Computed values

Task: estimate the PET-OMAD-S (machine-learned potential) result for SnCdPAs (space group I2$_1$2$_1$2$_1$).
Answer: cell volume per atom 26.4 Å³ per atom

Task: estimate the PET-MAD-S 1.6 (machine-learned potential) result for Ga$_2$Sr$_3$As$_4$ (space group C2/c).
Answer: cell volume per atom 27.0 Å³ per atom

Q: What does r2SCAN give for MoMg$_3$P$_4$ (space group Pmn2$_1$) (-0.5% uniaxial deformation along [100])?
A: The computed E$_g$^dir is 1.078 eV.

Task: estimate the PBEsol+SOC result for MnScKCl$_6$ (space group P312).
Answer: highest spin moment of any atom 4.436 μB and magnitude of the largest atomic orbital magnetic moment 0.003 μB

Task: estimate the PET-MAD-S 1.6 (machine-learned potential) result for HfK$_2$H$_6$ (space group P$\bar{6}$2m) (under biaxial strain of +1.5% in the (0001) plane).
Answer: cell volume per atom 12.7 Å³ per atom

Q: What does r²SCAN+SOC give for Na$_2$K$_3$RbP$_2$ (space group P3m1)?
A: The harmonic mean of the directional hole effective masses is 1.220 m₀.

Task: estimate the r2SCAN result for Pb$_8$S$_3$Se$_4$Te (space group R3m).
Answer: frequency of the lowest Γ-point optical mode (negative values denote imaginary frequencies) 17.32 cm⁻¹

Q: What does PET-MAD-S 1.6 (machine-learned potential) give for AlLiRb$_2$F$_6$ (space group P$\bar{3}$m1)?
A: The frequency of the lowest Γ-point optical mode (negative values denote imaginary frequencies) is 50.27 cm⁻¹.

Q: What does PBEsol give for Cd2Sn2PSb3 (space group C2)?
A: The ΔH$_f$ is 0.00 eV per atom.

Task: estimate the PET-OMAD-S (machine-learned potential) result for In2NAs (space group P-4m2) (-1.6% biaxial strain in the (001) plane).
Answer: strain energy 3.198 meV/atom and ⟨σ$_∥$⟩ (tension positive) -1.142 GPa

Task: estimate the PBEsol result for BeMg$_3$Se$_4$ (space group P$\bar{4}$3m).
Answer: low-frequency dielectric constant 7.8

Task: estimate the LDA result for NbRb$_2$F$_4$ (space group I4/mmm).
Answer: ΔH$_f$ -2.47 eV per atom

Q: What does optB88-vdW give for Ru$_5$Ta (space group P$\bar{6}$2m)?
A: The average DOS within approximately ±0.2 eV of the Fermi level is 1.086 states/eV per atom.

Q: What does PET-MAD-S 1.6 (machine-learned potential) give for Ca$_2$GeTe$_2$F$_2$ (space group P$\bar{4}$m2) (remark: without LO-TO splitting)?
A: The highest-frequency Γ mode without LO–TO splitting is 287 cm⁻¹.

Q: What does vdW-DF-C09 give for SbS (space group P$\bar{3}$m1)?
A: The computed band-gap energy is 0.00 eV.

Q: What does PBEsol give for Co2TiSi2 (space group I4/mmm) (on the lattice of Co2HfSi2)?
A: The average DOS within approximately ±0.2 eV of the Fermi level is 0.602 states/eV per atom, the Drude ħω_p (rms average over x, y and z) is 4.104 eV, the Drude ħω_p (ab-plane component) is 3.432 eV, the intraband plasma energy for polarisation parallel to the c axis is 5.194 eV, the bulk resistivity × MFP, directional mean is 11.81 10⁻¹⁶ Ω m² and the ab-plane ρ × λ is 15.65 10⁻¹⁶ Ω m².